r2SCAN+U gives orthorhombic LuNiO₃ [Imma] a density of 9.01 g/cm³. DFT-r2SCAN gives monoclinic YAuSi₂ [P2₁/m] a density of 7.50 g/cm³.